conversion of surface-bound RuCl4 and AlH2 into surface-bound AlH2Cl and RuCl3 on Ru(0001) by harmonic transition-state theory on optB88-vdW//rev-vdW-DF2 (remark: the same calculation in rev-vdW-DF2 missed its lab check on barriers; further bonds break past the saddle) => log10(k_f/s⁻¹) at 200 °C, per site at unit coverages 9.0, log10(k_f/s⁻¹) at 300 °C, per site at unit coverages 9.7, log10(k_f/s⁻¹) at 400 °C, per site at unit coverages 10.3, base-10 logarithm of the per-site reverse rate constant in s⁻¹ at 300 °C and unit coverages 5.1
the reaction Mo((CH3)3CN)2Cl* → Mo((CH3)3CN)Cl* + (CH3)3CN* on Mo(110) by rev-vdW-DF2 (remark: this method missed its lab check; the saddle has no imaginary mode on a rigid slab) => E_TS − E_IS, with the adsorbed reactant as initial state 0.18 eV
amorphous InGaZnO4 (cooled at 270 K/ps), O atom (bonded to 2 In, 1 Ga and 1 Zn; 2.93 Å from the defect) at an O vacancy (charge +2; the missing O was bonded to 1 In, 1 Ga and 2 Zn; nearest metals Ga at 2.2 Å, In at 2.4 Å, Zn at 2.7 Å, Zn at 2.9 Å and Ga at 3.3 Å) by HSE06 on r2SCAN geometries (remark: such values missed their lab check; a learned potential made the glass; the sign means little, as η is near 1) => C_Q(¹⁷O) -4.46 MHz
gas-phase dissociative electron attachment e⁻ + HiPr-fmd → (CH3)2CHNHCHNC(CH3)2 + H⁻, parent molecule: N,N'-diisopropylformamidine by PBE0-D3(BJ)//ωB97X-D3(BJ) (remark: not checked against measurements) => 0 K thermochemical threshold energy 2.79 eV
gaseous P(O)H2, name: dihydridooxophosphorus by ωB97M-V//ωB97X-D3(BJ) (remark: not checked against measurements) => ionization energy without geometry relaxation 9.75 eV, adiabatic IE 8.89 eV, E(neutral) − E(anion) with both at the neutral equilibrium geometry 1.40 eV, adiabatic EA 1.88 eV, vertical electron detachment energy of the anion 2.14 eV
amorphous MoO3 with an OH density of 4.1 nm⁻², as a model of native Mo oxide, reaction Ru(tmm)(CO)3 → Ru(tmm)(CO)2* + CO (Ru(tmm)(CO)3 = tricarbonyl(trimethylenemethane)ruthenium) at a full inhibitor layer of acetic acid (bound by AcOH + OH* → C2H3O2* + H2O; 4.1 per nm²), 1.46 nm² surface unit cell by r2SCAN+rVV10 (remark: not checked against measurements; from a constrained structure, not a true saddle; one patch of a glass that a learned potential made; the reference layer relaxed to a lower form) => transition-state energy referenced to the reactants at infinite separation 1.20 eV, E_TS(inhibited) − E_TS(uninhibited), each at its best site 0.05 eV
interstitial oxygen at the coincidence interface joining Si-terminated CoSi2(111) and N-terminated WC-type TaN(0001), solute coverage 1 atom per 0.86 nm², 7:12 coincidence cell, 10.9° rotation, TaN strained -2.2% and -2.2% by r²SCAN (remark: not checked against measurements; an idealized interface, with no sites tried inside the TaN; a lower structure may exist; the clean interface may be only metastable) => E_seg at the most stable site, relative to a bulk CoSi2 interstitial site (negative = bound) -1.36 eV
2×1-reconstructed (100) face of silicon with one hydrogen atom chemisorbed on every dimer atom, band of the C-H stretch of CH3 bonded to N (one mode per cell) at the reacting site after the step Si-H* + Hf(NEtMe)4 → Si-NEtMe* + HfH(NEtMe)3, 1.2 nm² supercell by PBEsol (remark: the product may have lower forms) => ⟨d⟩ of the stretching bonds 1.106 angstrom
SnF4(001) facet, reaction Sn* + F* + Hhfac(g) → Sn(hfac)* + HF(g) at a top Sn atom (originally bonded to 6 F), surface unit cell of 1.65 nm² by rev-vdW-DF2//r2SCAN+rVV10 (remark: not checked against measurements) => ΔE_uptake of the ligand 0.14 eV
amorphous oxide with a metal composition of In:Ga:Zn = 4:2:3, O atom (bonded to 2 In and 2 Zn; 3.34 Å from the defect) at interstitial H (charge +1; as a hydroxyl; nearest metals Zn at 2.3 Å, Zn at 2.4 Å, Zn at 2.4 Å, In at 2.5 Å and Ga at 3.0 Å) by r²SCAN (remark: not checked against measurements; a learned potential made the glass; without the cell's charged background, about 0.2 eV higher per unit of positive charge; with the core hole its sign may differ) => initial-state chemical shift of the O 1s binding energy from its mean in the defect-free film -0.20 eV, ΔE_B(O 1s, initial state) with respect to the same site in the defect-free cell 0.30 eV
bare, unpassivated NiSi(010) (space group No. 62, Pnma setting, b shortest), surface Ni atom (bonded to 5 Si, and to C of the adsorbate; 0.2 Å above the adsorbate-free surface's top heavy atom) beside reacted Mo(CO)6 (split into C5MoO5 (on Ni and Si) and CO (on Ni)), adsorbate coverage of 0.89 per nm² by PBEsol ΔSCF on r2SCAN+rVV10 geometries (remark: its lab check passed, but had no case like this; the thin slab distorts; the surface is metastable, as it has a lower form; its calibration, in a metal, may not carry over; other products may be lower) => Fermi-referenced Ni 2p3/2 XPS binding energy calibrated to a single measured peak 853.46 eV
clean (001) surface of C54-TiSi2, reaction Ru(tmm)(CO)3 → Ru(tmm)(CO)2* + CO* (Ru(tmm)(CO)3 = tricarbonyl(trimethylenemethane)ruthenium) at a full inhibitor layer of pyridine (bound by pyridine → C5H4N* + H*; 3.8 per nm²), less one molecule per cell,, cell footprint 1.57 nm², gas pressure set to 10 Pa by transition-state theory on r2SCAN+rVV10 (remark: not checked against measurements; from a constrained structure, not a true saddle; the slab has a lower form; the top may be a constrained point on the way into the layer; with estimated vibrations) => log10 of the pre-exponential factor for the reaction from the adsorbed state in s⁻¹ at 250 °C 11.4, log10[k(250 °C)/s⁻¹] for the adsorbed precursor state reacting -13.2